First-principles data

Q: What does PBE+D3(BJ) give for a nanosheet of Sb2S3 (C2/m) (layer count 1)?
A: The cleaving energy is 0.31 J/m².

Q: What does r²SCAN+rVV10 give for a nanosheet of beta-H2NiO2 (layer count 1)?
A: The cleaving energy is 0.69 J/m².

Q: What does PBE+D3(BJ) give for a nanosheet of Sb2STe2 (R3m) (layer count 2)?
A: The cleaving energy is 0.54 J/m².

Task: estimate the r²SCAN+rVV10 result for a nanosheet of ordered Hf0.5Ti0.5Se2 (C2/m) (layer count 2).
Answer: cleaving energy 0.33 J/m²

Task: estimate the r²SCAN+rVV10 result for a nanosheet of GeSb2Te4 (R3m) (layer count 1).
Answer: cleaving energy 0.33 J/m²

Q: What does rev-vdW-DF2 give for a sheet of SnTe (R-3m) (2 layers)?
A: The cleaving energy is 0.28 J/m².

Q: What does MACE-MPA-0+D3(BJ) (machine-learned potential) give for a sheet of InS (P63/mmc) (4 layers)?
A: The cleaving energy is 0.33 J/m².

Task: estimate the PBE+D3(BJ) result for a nanosheet of HfSSe (P3m1) (layer count 4).
Answer: cleaving energy 0.44 J/m²